First-principles data

optB88-vdW predicts that TaTe4 (P4/mcc) (-0.8% uniaxial strain along [001]) has a strain energy E_s of 0.643 meV per atom and a longitudinal stress in uniaxial tension (+) or compression (−) of -0.788 GPa. SevenNet-l3i5 (machine-learned potential) predicts that Ga3Al2Bi3Sb2 (C2) (+1.6% biaxial strain in the (001) plane) has a strain energy E_s of 2.685 meV per atom and a mean biaxial stress (tension positive) of 0.833 GPa. r²SCAN+D3(BJ) predicts that Ti3Si4C7 (R3m) (+2% biaxial strain in the (10-10) plane, other dimensions held) has a strain energy E_s of 13.65 meV per atom and a mean biaxial stress (tension positive) of 9.229 GPa. CHGNet 0.3.0 (machine-learned potential) gives CuCa2O3 (Immm) (+2% (100) biaxial strain) a strain energy E_s of 7.797 meV per atom and a mean biaxial stress (tension positive) of 4.703 GPa. PET-OMat-S (machine-learned potential) gives Sn2ZnMgAs4 (I-4) (+2% (100) biaxial strain) a strain energy E_s of 4.352 meV per atom and a mean biaxial stress (tension positive) of 1.232 GPa. GFN1-xTB (tight binding) predicts that Al4P2AsSb (Amm2) (-0.75% (001) biaxial strain) has a strain energy E_s of 0.734 meV per atom and a mean biaxial stress (tension positive) of -0.698 GPa. DFT (PBEsol) gives SnIrNb (F-43m) (-1.6% (001) biaxial strain) a strain energy E_s of 9.416 meV per atom and a mean biaxial stress (tension positive) of -4.572 GPa. optB88-vdW predicts that Al3InSbAs3 (P3m1) ((10-10) in-plane biaxial strain of +3%, no out-of-plane cell relaxation) has a strain energy E_s of 19.04 meV per atom and a mean biaxial stress (tension positive) of 3.492 GPa. DFT (r2SCAN) predicts that Al2PSb (R3m) (+2.4% biaxial strain in the (0001) plane, other dimensions held) has a strain energy E_s of 13.99 meV per atom and a mean biaxial stress (tension positive) of 3.592 GPa. DFT (PBEsol) predicts that Ba4Se3Te (I4/mmm) (+0.5% strain applied along the [110] axis) has a strain energy E_s of 0.124 meV per atom and a longitudinal stress in uniaxial tension (+) or compression (−) of 0.216 GPa. DFT (r2SCAN) predicts that 2H-ScCuO2 (P63/mmc) (+2% uniaxial strain along [0001], other dimensions held) (remark: doubtful: two programs disagree under PBEsol) has a strain energy E_s of 6.052 meV per atom. MACE-MPA-0+D3(BJ) (machine-learned potential) gives Sr2TeBr2 (R-3m) (+2.25% strain applied along the [0001] axis) a strain energy E_s of 0.417 meV per atom and a longitudinal stress in uniaxial tension (+) or compression (−) of 0.152 GPa. DFT (LDA) gives YHBr2 (P6_3/mmc) (+2.4% (0001) biaxial strain) a strain energy E_s of 9.080 meV per atom and a mean biaxial stress (tension positive) of 2.838 GPa. DFT (PBEsol) predicts that MgZnPbSnS4 (P2/m) (-1.2% uniaxial strain along [010]) has a strain energy E_s of 0.657 meV per atom and a longitudinal stress in uniaxial tension (+) or compression (−) of -0.861 GPa. DFT (PBEsol) gives Hg6MgTe7 (R3m) (-1.6% strain applied along the [0001] axis) a strain energy E_s of 1.335 meV per atom and a longitudinal stress in uniaxial tension (+) or compression (−) of -0.783 GPa. DFT (r2SCAN) gives wurtzite-stannite Cu2MgSiS4 (+1% (001) biaxial strain) a strain energy E_s of 1.692 meV per atom and a mean biaxial stress (tension positive) of 1.445 GPa. DFT (r2SCAN) predicts that Ga2SSe2 (Imm2) (+2% (001) biaxial strain) has a strain energy E_s of 4.215 meV per atom and a mean biaxial stress (tension positive) of 1.450 GPa. MACE-MPA-0 (machine-learned potential) predicts that Al2Ag2La (I4/mmm) (uniaxially strained by +3% along [110], zero transverse strain) has a strain energy E_s of 6.563 meV per atom and a longitudinal stress in uniaxial tension (+) or compression (−) of 3.110 GPa. hybrid DFT (HSE06) predicts that HgCu2GeSe2Te2 (Fmm2) (+0.8% (010) biaxial strain) has a strain energy E_s of 1.027 meV per atom and a mean biaxial stress (tension positive) of 0.786 GPa. DFT (PBEsol) gives TiCdCu2S4 (I-42m) (uniaxially strained by -1.5% along [100], zero transverse strain) a strain energy E_s of 1.391 meV per atom and a longitudinal stress in uniaxial tension (+) or compression (−) of -1.532 GPa. r²SCAN+rVV10 predicts that trigonal Se (P3121) (+1.5% uniaxial strain along [1-100]) (remark: doubtful: it relaxed to a cell whose proportions differ from the given one's by over 8%) has a strain energy E_s of 0.205 meV per atom and a longitudinal stress in uniaxial tension (+) or compression (−) of 0.162 GPa. r²SCAN+SOC gives Al3B3As4Sb2 (P3m1) ((0001) in-plane biaxial strain of +1.5%, no out-of-plane cell relaxation) a strain energy E_s of 5.286 meV per atom and a mean biaxial stress (tension positive) of 2.728 GPa. DFT (r2SCAN) gives IrAuS2 (R-3m) (-2% strain applied along the [0001] axis) a strain energy E_s of 6.429 meV per atom and a longitudinal stress in uniaxial tension (+) or compression (−) of -5.342 GPa. rigid-ion Morse (force field) predicts that Zn5MgO6 (P-3m1) (+0.5% strain applied along the [0001] axis) has a strain energy E_s of 0.212 meV per atom and a longitudinal stress in uniaxial tension (+) or compression (−) of 1.493 GPa. hybrid DFT (HSE06) predicts that Pd3Si2 (R-3m) (-1.2% (0001) biaxial strain) (remark: doubtful) has a strain energy E_s of 3.351 meV per atom. PET-OMat-S (machine-learned potential) predicts that GaNiTa (F-43m) ((001) in-plane biaxial strain of +2%, no out-of-plane cell relaxation) has a strain energy E_s of 14.29 meV per atom and a mean biaxial stress (tension positive) of 6.956 GPa. DFT (PBEsol) gives SnSi7 (Cm) (-1.6% (001) biaxial strain) a strain energy E_s of 5.912 meV per atom and a mean biaxial stress (tension positive) of -2.786 GPa. DFT (PBEsol) gives Zr2N2Se (P6_3/mmc) (-1% (0001) biaxial strain) a strain energy E_s of 3.212 meV per atom and a mean biaxial stress (tension positive) of -3.501 GPa. DFT (r2SCAN) predicts that beta-TeO3 (-1% (0001) biaxial strain) has a strain energy E_s of 1.406 meV per atom and a mean biaxial stress (tension positive) of -1.619 GPa. hybrid DFT (HSE06) predicts that B20 CoSi (+3% strain applied along the [111] axis) has a strain energy E_s of 8.397 meV per atom and a longitudinal stress in uniaxial tension (+) or compression (−) of 8.813 GPa. MEAM (force field) predicts that B2 AlPd (sheared by +1.12% between the [110] and [001] axes) has a strain energy E_s of 0.341 meV per atom and a τ of 0.738 GPa. DFT (r2SCAN) predicts that Ga2AgLiS4 (I-42m) (+1.2% (001) biaxial strain) has a strain energy E_s of 1.660 meV per atom and a mean biaxial stress (tension positive) of 1.054 GPa.